Simulation summary

carbon-doped oxide (SiCOH) with two CH3 for every three Si (amorphous Si27C18O45H54 model), one N2 molecule, at one cell's lowest site, centred 2.72 Å from the nearest atom of the undisturbed glass, closest contact N to H 2.64 Å by r2SCAN+rVV10 (remark: not checked against measurements; the glass is a bond-switching model) -> binding energy of the dissolved species in the host (free gas as zero, negative if bound) -0.24 eV, zero-point vibrational energy (ZPVE) correction to the solution energy 0.03 eV
Al impurity at the (10-12) symmetric tilt boundary with [1-210] tilt axis in hexagonal close-packed Ru, one solute atom per 0.69 nm² by GGA-PBEsol (remark: only its sign in r2SCAN was checked against measurements) -> Rice-Wang ΔW_sep per solute, no solute migration to a better surface site after cleavage (< 0 embrittling) -0.33 eV
TaAs (I41md), free-standing [100] nanowire (d = 1.01 nm), 16 atoms per repeat, as Ta8As8, 300 K, current along the wire by PBEsol on rescaled r2SCAN geometries (remark: not checked against measurements; partly reconstructed from the ideal cut) -> ballistic conductance 3.02 G₀, Sharvin conductance per unit area 0.293 ×10¹⁵ S/m², ballistic conductance per unit area relative to bulk 7.23, electrical conductivity normalized to the bulk value for the same constant relaxation time 3.00
monoclinic P21/c HfO2 with 12.5% cation-site Pr doping and 3.12% of O sites vacant for charge compensation, stress-free, one quasi-random Hf28Pr4O62 cell by r2SCAN+rVV10 -> mean Born dynamical charge of Pr 4.12 e, mean Born dynamical charge of Hf 5.09 e, mean Born dynamical charge of O -2.56 e
amorphous In-Ga-Zn-O (In:Ga:Zn = 5:1:3), O atom (neighbours Ga at 1.89 Å (which has 4 O), Zn at 2.02 Å (4 O), In at 2.24 Å (6 O), In at 2.42 Å (5 O); 2.7 Å from the defect) at an O vacancy (charge 0; the missing O was bonded to 4 In; nearest metals In at 1.7 Å, In at 1.9 Å, In at 2.1 Å, In at 2.6 Å and Zn at 3.2 Å) by r²SCAN (remark: not checked against measurements; a learned potential made the glass; it may ionize in a larger cell; with the core hole its sign may differ) -> ΔE_B(O 1s, initial state) with respect to the pristine-film O average 0.01 eV, initial-state O 1s core-level binding energy shift relative to the same atom in the defect-free structure 0.65 eV
an O vacancy in amorphous In-Ga oxide (In:Ga = 1:1), 180-atom sample no. 2 by DD-PBE0 + transition-state theory with r2SCAN prefactors (remark: a learned potential made the glass; not checked against measurements; corrected for the glass's own relaxation) -> base-10 logarithm of the defect diffusivity in cm²/s at 100 °C in the +2 charge state -17.8, base-10 logarithm of the defect diffusivity in cm²/s at 200 °C in the +2 charge state -14.4, base-10 logarithm of the defect diffusivity in cm²/s at 300 °C in the +2 charge state -12.1, base-10 logarithm of the defect diffusivity in cm²/s at 400 °C in the +2 charge state -10.6
amorphous InGaZnO4 of low density (4.75 g/cm³), O atom (bonded to 2 Ga and 1 Zn; 3.14 Å from the defect) at interstitial H (charge -1; as a hydroxyl; nearest metals Zn at 2.6 Å, Zn at 2.6 Å, In at 2.7 Å, Ga at 2.8 Å and Ga at 3.1 Å) by r²SCAN (remark: such values missed their lab check; a learned potential made the glass; metals trap two of the electrons, and in HSE06 such forms are almost never as stable as charge +1) -> ¹⁷O quadrupolar coupling constant C_Q -4.37 MHz, quadrupolar asymmetry parameter η_Q 0.81
Cu (Fm-3m), Pt on Cu's site at the intrinsic stacking fault on (111) by PBEsol on r2SCAN geometries (remark: not checked against measurements) -> segregation energy at the site closest to the fault plane (negative = bound) 0.006 eV, segregation energy at the lowest-energy site near the fault (negative = bound) -0.006 eV
sinoite (Si2N2O), substitutional boron on the silicon site, in its lowest form at each charge by HSE (remark: the supercell may bias an open shell's anisotropy; not checked against measurements) -> slope of the defect formation energy versus biaxial strain in the (001) plane (tensile positive) for charge state 0 155 meV/%, dE_f/dε (uniaxial stress ∥ [100], tensile ε > 0, q = 0) 60 meV/%
CHCH(O)CHC* + O* → CCHCH(C)O* + OH* step on the (111) surface of Ir by harmonic transition-state theory on optB88-vdW//rev-vdW-DF2 (remark: the same calculation in rev-vdW-DF2 missed its lab check on barriers; a much lower path may exist) -> common logarithm of the rate constant of the forward reaction in s⁻¹ per site, at 200 °C and unit coverages -1.9, common logarithm of the rate constant of the forward reaction in s⁻¹ per site, at 300 °C and unit coverages 0.8, common logarithm of the rate constant of the forward reaction in s⁻¹ per site, at 400 °C and unit coverages 2.7, log₁₀(k_−1/s⁻¹), reverse step, per site with θ = 1 for each reacting adsorbate, T = 300 °C 3.4
gaseous Mo(cod)(CO)3⁻, doublet, anion of: tricarbonyl(1,5-cyclooctadiene)molybdenum by ωB97X-D3(BJ) -> Hirshfeld charge of the molybdenum atom 0.26 e, Hirshfeld charge on the 1,5-cyclooctadiene ligand -0.51 e, minimum Hirshfeld charge on a single CO ligand -0.27 e, most positive Hirshfeld charge on a single CO ligand -0.22 e, integrated spin density on the Mo atom (Hirshfeld partitioning) 0.32, Hirshfeld spin population on the 1,5-cyclooctadiene ligand 0.34
SiH4* → SiH3* + H* on Si-terminated C54-TiSi2(111) with preadsorbed N(CH3)2 at 3.7 nm⁻², 1.36 nm² cell by harmonic transition-state theory on rev-vdW-DF2 (remark: this method missed its lab check on clean surfaces' barriers; an adsorbed state may be short-lived; it may split as it lands; the barrier may be far too high, as the top wasn't joined to the reactant; no saddle, as the path falls straight to the products) -> base-10 logarithm of the forward reaction rate constant in s⁻¹ at 200 °C 5.4, base-10 logarithm of the forward reaction rate constant in s⁻¹ at 300 °C 6.2, base-10 logarithm of the forward reaction rate constant in s⁻¹ at 400 °C 6.8
gaseous SiH2Me2, name: dimethylsilane by ωB97M-V//ωB97X-D3(BJ) -> contribution of carbon 2p atomic orbitals to the molecular orbital that loses an electron on vertical ionization 68 %, contribution of silicon 3p atomic orbitals to the molecular orbital that loses an electron on vertical ionization 18 %, contribution of hydrogen 1s atomic orbitals to the molecular orbital that loses an electron on vertical ionization 8 %, RMS radius of the vertically ionized orbital 1.8 Å
gaseous PO(OH), name: hydroxooxophosphorus by binary-encounter-Bethe (BEB) theory on Hartree-Fock orbitals with an ωB97M-V threshold (remark: not checked against measurements) -> total ionization cross section at an incident electron energy of 100 eV 5.67 Å², total ionization cross section at an incident electron energy of 200 eV 4.78 Å², total ionization cross section at an incident electron energy of 500 eV 2.94 Å², total ionization cross section at an incident electron energy of 1000 eV 1.82 Å²
free-standing (010) slab of monoclinic (P21/c) HfO2 with 6 cation layers, at +3% biaxial strain, bare by r2SCAN+rVV10 (remark: not checked against measurements) -> specific surface energy (mean of both faces, relative to the equally strained crystal) 1.97 J m⁻², E − E_bulk(monoclinic P21/c, unstrained) 624.2 meV per cation, bulk energy change from the unstrained monoclinic (P21/c) phase to the parent crystal at the slab's strain 50.8 meV per cation, abs. face-to-face vacuum-level offset 0.00 eV
wurtzite GaN (P63mc), substitutional calcium on the gallium site, charge -1, no free-carrier scattering, 1e20 defects/cm³, averaged over directions by r2SCAN + T-matrix and Boltzmann transport (remark: this method missed its lab check on dopants that give free carriers; the defect's scattering is probably a little low) -> κ_L (300 K, boundary MFP 20 nm) 17.9 W/(m·K), κ_L (300 K, boundary MFP 100 nm) 43.0 W/(m·K), κ_L (300 K, boundary MFP 1000 nm) 81.4 W/(m·K)
electron-impact ion-pair formation from gas-phase Rh(NO) giving Rh⁺ + NO⁻ by ωB97M-V//ωB97X-D3(BJ) (remark: not checked against measurements; unsure, as CCSD(T) disagrees; an atom's spin-orbit lowering may be too small) -> minimum energy thermochemically required for the reaction at 0 K 9.25 eV
C (Fd-3m), substitutional boron, neutral, 1 unpaired electron by HSE (remark: its small supercell probably lowers the symmetry; rough, as its electronic state depends on the k-points; the force constants are rough) -> B–C bond-stretching force constant (2 nearest C neighbours) 9.3 eV/Å², spring constant for stretching between boron and the 3rd closest carbon atom 14.6 eV/Å², B–C stretching force constant for the 4th nearest C atom 7.0 eV/Å²
gas-phase reaction ZnMe → Zn + Me by r2SCAN-D4//PBE0-D3(BJ) -> bond strength as the dissociation enthalpy at T = 298 K 74.1 kJ mol⁻¹
amorphous SiO2 slab bearing 4.1 OH per square nanometer of surface, band of the antisymmetric Si-O stretch of O bonded to two Si (mixed with the antisymmetric N-C stretch of CH3 bonded to N; rock of CH3 bonded to N; one mode per cell) at the reacting site after the step O-H* + SiMe2(NMe2)2 → O-SiMe(NMe2)2* + CH4, 1.5 nm² cell by r2SCAN+rVV10 (remark: not checked against measurements; one small patch, and a learned potential made the glass; the product may have lower forms) -> integrated IR absorption intensity per cell, polarised along the surface normal 110 km/mol
gas-phase reaction GeH3(iPr) → GeH4 + propene by transition-state theory on ωB97M-V (remark: not checked against measurements) -> log10 k∞ (s⁻¹) at 200 °C -30.2, log10 k∞ (s⁻¹) at 300 °C -22.5, log10 k∞ (s⁻¹) at 400 °C -17.1
wurtzite AlN doped with 41.7% Gd on the cation sites, stress-free, one quasi-random Al28Gd20N48 cell by LDA -> static k value perpendicular to the c-axis at fixed strain 11.87, clamped static relative permittivity along the c axis 14.66
van der Waals stack of two oppositely oriented SnSe2 monolayers in the AbC AcB arrangement, under a vertical pressure of 1 GPa, sites lettered from the bottom, anions in capitals by LDA (remark: not checked against measurements) -> interlayer gap Δz between the interfacial atomic planes 2.586 Å, electrostatic potential difference (vacuum above minus vacuum below) 46.5 mV, ω_shear (rigid layers) 24.9 cm-1, rigid-layer compressional mode frequency 37.9 cm-1, mean on-site electrostatic potential of the top layer with respect to that of the bottom layer 54.0 mV
W2C (P-31m), molybdenum diffusion by exchange with a vacancy, on W's site, paired with a vacancy of W by HSE06 on r2SCAN geometries (remark: not checked against measurements; a hybrid on so coarse a k-mesh is unreliable in a metal; activation energies built on it missed their lab check) -> energy barrier for migration parallel to [001] 2.91 eV